Simulation summary

Bi<sub>2</sub>Ni<sub>2</sub>S<sub>5</sub> [P4<sub>2</sub>/m] | r2SCAN+rVV10 | density 6.13 g/cm³ | energy above competing phases 120 meV/atom | cohesive energy 3.72 eV/atom
Mn<sub>3</sub>Ru<sub>2</sub>O<sub>10</sub> [P4<sub>2</sub>/mnm] | r2SCAN+U | density 5.86 g/cm³ | states at Fermi level 0.116 per eV per atom
TaSiO<sub>4</sub> [P3] | r2SCAN meta-GGA | density 5.38 g/cm³ | energy above competing phases 63 meV/atom
Ba<sub>2</sub>PF [R-3m] | r2SCAN meta-GGA | density 4.65 g/cm³ | energy above competing phases 100 meV/atom | cohesive energy 4.33 eV/atom
Fe<sub>2</sub>SBr<sub>2</sub> [F222] | r2SCAN+rVV10 | density 4.13 g/cm³ | energy above competing phases 66 meV/atom | cohesive energy 3.74 eV/atom
LaCuO<sub>2</sub> [P4/mmm] | r2SCAN meta-GGA | density 7.26 g/cm³ | energy above competing phases 235 meV/atom | cohesive energy 5.66 eV/atom | states at Fermi level 0.23 per eV per atom
V<sub>2</sub>CrFe<sub>3</sub>Si<sub>2</sub> [Pn-3m] | r2SCAN meta-GGA | density 7.00 g/cm³ | energy above competing phases 26 meV/atom | cohesive energy 4.85 eV/atom | states at Fermi level 0.53 per eV per atom
BaLa<sub>3</sub>O<sub>3</sub> [P4/nmm] | r2SCAN meta-GGA | density 6.04 g/cm³ | energy above competing phases 49 meV/atom | cohesive energy 5.77 eV/atom | states at Fermi level 0.55 per eV per atom
TiTa<sub>3</sub>C [P2<sub>1</sub>/m] | r2SCAN meta-GGA | density 13.27 g/cm³ | cohesive energy 7.62 eV/atom | states at Fermi level 0.762 per eV per atom
perovskite ScVO<sub>3</sub> | r2SCAN meta-GGA | density 4.66 g/cm³ | energy above competing phases 40 meV/atom | cohesive energy 6.66 eV/atom
Ba<sub>3</sub>Mn<sub>4</sub>Zn<sub>4</sub>As<sub>4</sub>Te<sub>5</sub> [P-4m2] | r2SCAN meta-GGA | density 5.66 g/cm³ | energy above competing phases 30 meV/atom | cohesive energy 3.29 eV/atom
SnVO<sub>3</sub>F [Pnma] | r2SCAN+rVV10 | density 4.46 g/cm³ | energy above competing phases 227 meV/atom | cohesive energy 5.23 eV/atom